DFT results

[ωB97M-V//r²SCAN+rVV10 with a CCSD(T) cluster correction] otherwise H-covered 4H-SiC(000-1) with bilayer steps, reaction CH3* + H* → CH4(g) (recombinative desorption) at two neighbouring atoms of a step's edge (Si-CH3 and Si-H), 2.62 nm² cell (remark: r2SCAN+rVV10 missed its lab check on barriers; a spin crossing wasn't calculated; a state with two lone dangling bonds may have a lower, spin-polarized form): barrier height = 3.87 eV
[r²SCAN+rVV10] amorphous SiO2 with 4.1 OH per nm², reaction SiMe(NMe2)3 → SiC7H21N3(H)* (in which the surface's O-H bond parts, with what it took from the surface in brackets; SiMe(NMe2)3 = tris(dimethylamino)(methyl)silane), 1.45 nm² cell (remark: this method missed its lab check on barriers; one patch of a glass that a learned potential made; the adsorbed and transition states count from slightly different forms of the surface; the reference surface relaxed to a lower form; the slab has a lower form): Ea from the adsorbed state = 0.28 eV
[HSE06-D3(BJ)//r²SCAN+rVV10] β-Si3N4(0001) with 6.0 × 10¹⁴ cm⁻² OH and 6.0 × 10¹⁴ cm⁻² NH, reaction O-H* + HfI4 → O-HfI3* + HI, cell footprint 1.50 nm² (remark: r2SCAN+rVV10 missed its lab check on barriers; a lower path may exist; includes a surface proton's move; the slab has a lower form): Ea from the adsorbed state = 1.79 eV
[r²SCAN+rVV10] Si0.5Ge0.5(100)-(2×1), with one H on each dimer atom, etch step H(g) → H (on the site's neighbour Si), with none of the surface's bonds parted (the first reaction of H• near the Si-Si back bond of (*Si)2SiH2; once the site has reacted with 1 H2), at a site with one Si that starts bonded to Si at 2.35, Si at 2.36, Si at 2.39 and Ge at 2.41 Å, 1.22 nm² cell (remark: this method missed its lab check on barriers; another bond may react more easily; no saddle was found; one random arrangement of the alloy; semilocal DFT tends to lower or remove radicals' barriers): activation energy relative to the start of the reaction path = 0.00 eV
[rev-vdW-DF2//r²SCAN+rVV10] aminated monoclinic HfO2(001) surface carrying 3.8 μ-NH2 and 3.8 μ-OH groups per nm², etch step *Hf + *OH + HF(g) + H2O(g) → *Hf-F + H2O(g) + H2O(g) (HF turning OH into H2O, with H2O as the proton's relay), simulation cell with a 1.06 nm² cross-section parallel to the surface (remark: not checked against measurements; a barrierless path may exist; the surface is metastable, as it has a lower form): intrinsic activation energy (relative to the adsorbed reactant) = 0.08 eV, TS energy relative to separated reactants = -0.94 eV
[r²SCAN on r²SCAN+rVV10 geometries] amorphous SiO2 containing one OH for every six silicon atoms (simulated as Si36O75H6), reaction Si-O + H2O → Si-OH + H-O of one molecule with one Si-O bond, at the bond with the lowest-energy activated complex found (remark: barely checked against measurements; the glass is a bond-switching model; probably about 0.2 eV too low, to judge by coupled cluster on molecules): E_act with respect to the molecule's most favorable state next to the bond = 0.73 eV
[HSE06-D3(BJ)//r²SCAN+rVV10] otherwise H-terminated Si(001)-2×1 with −3.0% in-plane strain, reaction Cl* + H* → HCl(g) (recombinative desorption) at the two atoms of one dimer (Si-Cl and Si-H), cell cross-section 2.22 nm² parallel to the surface (remark: r2SCAN+rVV10 missed its lab check on barriers; the saddle may be that of another motion): barrier height = 2.70 eV, reverse reaction barrier relative to the adsorbed product state = 0.02 eV, effective energy barrier including the desorption step (largest climb from any state to any later state) = 3.02 eV
[r²SCAN+rVV10] clean (110) facet of W, reaction C4H12NSi* + H2O → C4H13NSi + OH* at a full inhibitor layer of bis(dimethylamino)dimethylsilane (bound by SiMe2(NMe2)2 → SiC4H12N* + C2H6N*; 1.3 per nm²), cell footprint 1.48 nm² (remark: this method missed its lab check on layers' densities and losses; the products lie above the transition state): Ea from the adsorbed state = 0.28 eV, TS energy relative to separated reactants = -0.08 eV